DFT results

r2SCAN gives YLu5Ru4Ni2 (I4/mmm) a K_0 of 120 GPa.

r²SCAN+SOC predicts that a sheet of HfSeHBr (R3m) (1 layer) (remark: doubtful) has an ionization energy of 6.27 eV.

r2SCAN gives the (100) facet of Lu2Au2In (P4/mbm, No. 127) (7.7 Å thick film) a work function φ of 3.74 eV.

HSE06 gives MgCu2SiSSe3 (Cm, No. 8) a heat of formation of -0.73 eV per atom.